Calculated properties

compound, system, theory, remark, result
amorphous WO3 with 4.1 OH per nm² (a model of tungsten's native oxide), "MoCl5 adsorbed on a full inhibitor layer of bis(dimethylamino)dimethylsilane (bound by SiMe2(NMe2)2 + 2 H* → SiC4H13N* + C2H7N; 2.0 per nm²), less one molecule per cell,, 1.46 nm² cell", transition-state theory on optB88-vdW//r2SCAN+rVV10, not checked against measurements; one patch of a glass that a learned potential made; with estimated vibrations, "activation energy of non-dissociative desorption at 400 °C (Arrhenius) 1.79 eV; log10[k_des,mol (s⁻¹)] at 250 °C 0.0; log10[k_des,mol (s⁻¹)] at 400 °C 3.9; log10[k_des,mol (s⁻¹)] at 550 °C 6.3"
"Si(100)-(2×1), with one H on each dimer atom", "reaction Ru(C6H6)(chd) → RuC12H14(H)* (in which its Ru-C bond parts, with what it took from the surface in brackets; Ru(C6H6)(chd) = (benzene)(1,3-cyclohexadiene)ruthenium), 1.18 nm² cell, gas at 10 Pa", transition-state theory on optB88-vdW//r2SCAN+rVV10, "r2SCAN+rVV10 missed its lab check on sticking probabilities; a lower path may exist; the product can fall back, so it assumes a further step that takes 1 s; with estimated vibrations", "log10 of the net rate per site in s⁻¹ at 150 °C, for this reaction in the absence of competing ones -8.7; log10 of the net rate per site in s⁻¹ at 250 °C, for this reaction in the absence of competing ones -9.9; log10 of the net rate per site in s⁻¹ at 350 °C, for this reaction in the absence of competing ones -10.7; log10 of the net rate per site in s⁻¹ at 450 °C, for this reaction in the absence of competing ones -11.3"
"SiH2(NEt2)2 adsorbed on hydroxylated monoclinic ZrO2(-111), with 4.5 bridging OH per nm²", "adsorbed without dissociation, 0.75/nm²", r2SCAN+rVV10, a bond of the surface opens, "adsorbate charge state from Bader charge analysis (net charge, electron gain negative) 0.22 e; vacuum-level change caused by the adsorbate -0.26 eV"
amorphous In-Ga-Zn oxide (In:Ga:Zn = 1:1:2), "O atom (bonded to 1 Ga and 2 Zn; to 1 Ga and 3 Zn without the defect; 3.80 Å from the defect) at interstitial H (charge +1; as a hydroxyl; nearest metals Zn at 2.3 Å, Zn at 2.6 Å, Zn at 2.6 Å, In at 2.7 Å and In at 2.8 Å)", r2SCAN, such values missed their lab check; a learned potential made the glass, ¹⁷O QCC (C_Q) -4.63 MHz; EFG asymmetry parameter η 0.89
the gas-phase reaction CoCp2 + NH3 → CoCp(NH2) + CpH, -, transition-state theory on PBE0-D3(BJ), not checked against measurements; a ground state's spin is unsure; the products need a change of spin; the barrier from the reactants' complex may be much higher, log10 of the pseudo-first-order rate coefficient (s⁻¹) at 200 °C under 100 Pa of the co-reactant -11.4; log10 of the pseudo-first-order rate coefficient (s⁻¹) at 300 °C under 100 Pa of the co-reactant -9.0; log10 of the pseudo-first-order rate coefficient (s⁻¹) at 400 °C under 100 Pa of the co-reactant -7.2
bare amorphous InGaZnO4 substrate, "Zr atom (in C9H17N2Zr; bonded to 2 N and 5 C, and to O of the surface) of reacted ZrCp(NMe2)3 (split into C9H17N2Zr (on O and Zn) and C2H6N (on Ga)), at a coverage of 0.86/nm²", r2SCAN ΔSCF on r2SCAN+rVV10 geometries, "its lab check passed, but had no case like this; one small patch, and a learned potential made the glass; its calibration, in a metal, may not carry over; other products may be lower; less sure, as electrons probably drifted into a level that the hole pulls down; less sure for a transition metal in a compound", Zr 3d5/2 XPS peak position on a binding-energy scale zeroed at the adsorbate-free surface's vacuum level and calibrated with one measured line 187.48 eV
an O vacancy with added H near the interface of amorphous HfO2 on amorphous InGaZn4O7, 1.8 Å into the amorphous InGaZn4O7 from interface 1, r2SCAN, one site in one model; the passivant doesn't stay bonded at the defect; this method missed its lab check, "length of the O-H bond, charge +3 1.008 angstrom; ν̃_harm(O-H), charge state +3 2854 cm-1; anharmonic O-H stretch vibration wavenumber, q = +3 2355 cm-1; harmonic ν̃(O–D) for defect charge +3 2078 cm-1; anharmonic fundamental O–²H stretch wavenumber, charge state +3 1824 cm-1"
Cd migration along the Σ5 (310)[001] symmetric tilt grain boundary in fcc Cu, -, RPBE, the same calculation in r2SCAN missed its lab check; may depend on the cell's width, E_m(Cd_Cu–V_Cu) along [001] 1.22 eV; E_m^[001] (Cd interstitial/interstitialcy) 1.23 eV